Calculated properties

At the r²SCAN level, Zr(OH)2F2·5H2O (P2/c) shows an electronic permittivity of 2.41.

According to Boltzmann equation in PET-MAD, on a structure that the potential relaxed and DFT didn't, layered LiRhO2 (temperature: 300) has a share of the lattice thermal conductivity that is tunnelling between modes at 300 K by the Boltzmann equation in a learned potential of 6 %, a share of the heat-carrying phonons' scattering that is by four-phonon collisions at 300 K by the Boltzmann equation in a learned potential of 31 % and a free path beyond which half of the heat is carried at 300 K by the Boltzmann equation in a learned potential of 7.1 nm.